First-principles data

[the study of doping limits (r²SCAN+rVV10, against HSE06's band edges)] Sn₃WTeSe₄ [Pc]: E_F − E_V at the p-type doping limit = -0.45 eV, depth of the n-type pinning level below the bottom of the conduction band = 0.20 eV
[the study of doping limits (r²SCAN, against HSE06's band edges)] Zn₃Ga₁₀Ge₃P₁₆ [P-43n]: E_F − E_V at the p-type doping limit = 0.28 eV, depth of the n-type pinning level below the bottom of the conduction band = 0.72 eV, minimum of the electron and hole doping limits = 0.28 eV
[the study of doping limits (r²SCAN, against HSE06's band edges)] NaLiHgZnGa₂S₆ [C2]: E_F − E_V at the p-type doping limit = 1.42 eV, depth of the n-type pinning level below the bottom of the conduction band = 0.69 eV, minimum of the electron and hole doping limits = 0.69 eV
[the study of doping limits (r²SCAN, against HSE06's band edges)] BiGeSbO6 [P312]: E_F − E_V at the p-type doping limit = 1.25 eV, depth of the n-type pinning level below the bottom of the conduction band = 1.43 eV
[the study of doping limits (r²SCAN, against HSE06's band edges)] Li₁₁Mg₂N₅ [P6₃/mmc]: E_F − E_V at the p-type doping limit = 1.25 eV, depth of the n-type pinning level below the bottom of the conduction band = 1.63 eV, minimum of the electron and hole doping limits = 1.25 eV
[the study of doping limits (r²SCAN+rVV10, against HSE06's band edges)] KSc₃In₂Se₆ [Cmcm]: E_F − E_V at the p-type doping limit = -0.56 eV, depth of the n-type pinning level below the bottom of the conduction band = 1.02 eV
[the study of doping limits (r²SCAN, against HSE06's band edges)] Ba2CaSeO6 [Fm-3m]: E_F − E_V at the p-type doping limit = 0.89 eV, depth of the n-type pinning level below the bottom of the conduction band = 1.54 eV, minimum of the electron and hole doping limits = 0.89 eV
[the study of doping limits (r²SCAN, against HSE06's band edges)] chalcopyrite ZnSiAs₂: E_F − E_V at the p-type doping limit = -0.37 eV, depth of the n-type pinning level below the bottom of the conduction band = 0.44 eV
[the study of doping limits (r²SCAN+rVV10, against HSE06's band edges)] AsPO₅ [C2/c]: E_F − E_V at the p-type doping limit = 1.23 eV, depth of the n-type pinning level below the bottom of the conduction band = -0.70 eV
[the study of doping limits (r²SCAN+rVV10, against HSE06's band edges)] Hg₁₁O₄I₂BrCl [P1]: E_F − E_V at the p-type doping limit = 0.83 eV
[the study of doping limits (r²SCAN, against HSE06's band edges)] Ca₁₂HgO₁₃ [I4/m]: E_F − E_V at the p-type doping limit = 0.05 eV, depth of the n-type pinning level below the bottom of the conduction band = 0.95 eV
[the study of doping limits (r²SCAN+rVV10, against HSE06's band edges)] stannite-type Cu₂HgSiTe₄: E_F − E_V at the p-type doping limit = -0.08 eV, depth of the n-type pinning level below the bottom of the conduction band = 0.38 eV
[the study of doping limits (r²SCAN+rVV10, against HSE06's band edges)] In3AlSb2As2 [C2]: E_F − E_V at the p-type doping limit = -0.51 eV, depth of the n-type pinning level below the bottom of the conduction band = -0.53 eV
[the study of doping limits (r²SCAN, against HSE06's band edges)] CsYSeS [P2₁/m]: E_F − E_V at the p-type doping limit = -0.16 eV, depth of the n-type pinning level below the bottom of the conduction band = -0.65 eV
[the study of doping limits (r²SCAN, against HSE06's band edges)] RaLu₂Se₄ [Pnma]: E_F − E_V at the p-type doping limit = -0.54 eV, depth of the n-type pinning level below the bottom of the conduction band = -0.96 eV, max(n-type doping limit below CBM, p-type doping limit above VBM) = -0.54 eV
[the study of doping limits (r²SCAN, against HSE06's band edges)] GaO [Pbca]: E_F − E_V at the p-type doping limit = -0.11 eV, depth of the n-type pinning level below the bottom of the conduction band = -0.56 eV